An isolated [001] wire in vacuum, 0.95 nm in diameter, of titanium monoaluminide (TiAl) (space group #123) (indices of the four-atom cell, 18 atoms per repeat, as Al9Ti9) was studied in RPBE on rescaled r2SCAN geometries (remark: another spin state competes), where its largest atomic magnetic moment equals 1.11 μB, its lowest atomic magnetic moment (negative if opposed to the largest) equals -0.02 μB and its net sum of the atomic magnetic moments (per 18-atom cell) equals 4.73 μB. Within RPBE//rev-vdW-DF2, atomic Al adsorbed on Al-terminated θ-CuAl2(001) (remark: the same calculation in rev-vdW-DF2 missed its lab check) is found to have a formation energy (against Al(s)) of 0.04 eV. A tantalum dopant on a carbon site ($\mathrm{Ta_{C}}$) in 3C-carborundum (1E20 defects/cm3 of charge +1, Ta relaxes away from the ideal site, phonon scattering by carriers not included) was studied in PBEsol (partly with r2SCAN force constants) + T-matrix and Boltzmann transport (remark: the same calculation in r2SCAN missed its lab check on dopants that give free carriers; the defect's scattering is probably a little low; from a small supercell, whose images affect the defect strongly), where its mean phonon-defect scattering rate from the force-constant change alone (2 THz) equals 0.40 ns⁻¹, its mean phonon-defect scattering rate from the force-constant change alone (3 THz) equals 2.6 ns⁻¹, its mean phonon-defect scattering rate from the force-constant change alone (4 THz) equals 12 ns⁻¹, its mean phonon-defect scattering rate from the force-constant change alone (6 THz) equals 230 ns⁻¹, its mean phonon-defect scattering rate from the force-constant change alone (8 THz) equals 190 ns⁻¹ and its mean phonon-defect scattering rate from the force-constant change alone (12 THz) equals 140 ns⁻¹. Within ωB97M-V//ωB97X-D3(BJ), gaseous (CH3)2CHNN (remark: not checked against measurements) is found to have an adiabatic electron affinity (the anion is in loosely held pieces) of 0.64 eV. Within r²SCAN, a Ga atom (bonded to 4 O; 3.36 Å from the defect) at interstitial H (charge -1; as a hydroxyl; nearest metals Zn at 2.5 Å, In at 2.7 Å, Ga at 2.9 Å, In at 3.0 Å and In at 3.0 Å) in non-crystalline InGaZnO$_{4}$ formed by cooling at 270 kelvin per picosecond (remark: not checked against measurements; a learned potential made the glass; it may ionize in a larger cell; metals trap two of the electrons, and in HSE06 such forms are almost never as stable as charge +1; without the cell's charged background, about 0.2 eV higher per unit of positive charge; with the core hole its sign may differ) is found to have an initial-state Ga 1s binding-energy shift (relative to its element's mean in the defect-free film) of 0.04 eV and an initial-state Ga 1s binding-energy shift (relative to the same atom without the defect) of 0.12 eV. The reaction [C6H5N]H* + MoCl5 → [C6H5N]MoCl4* + HCl at a full inhibitor layer of aniline (bound by aniline → C6H6N* + H*; 1.4 per nm²) on amorphous SiO$_{2}$ after drying, with exposed, strained Si and a free OH coverage of 1.4 per nm² (at a gas pressure of 10 Pa, in a 1.45 nm² simulation cell) was studied in transition-state theory on rev-vdW-DF2//r2SCAN+rVV10 (remark: not checked against measurements; one patch of a glass that a learned potential made; the slab has a lower form; with estimated vibrations), where its log10 of the net rate per site in s⁻¹, ignoring competing reactions (250 °C) equals -7.3, its log10 of the net rate per site in s⁻¹, ignoring competing reactions (400 °C) equals -5.8 and its log10 of the net rate per site in s⁻¹, ignoring competing reactions (550 °C) equals -4.8. the asymmetric 90.0° tilt grain boundary about [110], (-1 1 0)/(0 0 -1) in bcc Mo was studied in RPBE (remark: not checked against measurements), where its grain boundary energy equals 1.6 J/m². Within LC-ωPBE-D3(BJ)/SMD//B3LYP-D4, the aqueous cleavage of the Si-O bond of Si(CH2SiH3)(OH)2-OSiH3 (a cluster model of a low-k film or a silane's monolayer) by H3PO4 (microsolvated by 3 extra waters, 1 mol/L etchant, associative route) (remark: this method missed its lab check) is found to have a Gibbs energy barrier at 25 °C (largest rise from the reactants or any minimum reached first) of 82.5 kJ/mol and a log10 of the Eyring rate per bond in s⁻¹ (25 °C, 1 mol/L of etchant) of -1.7.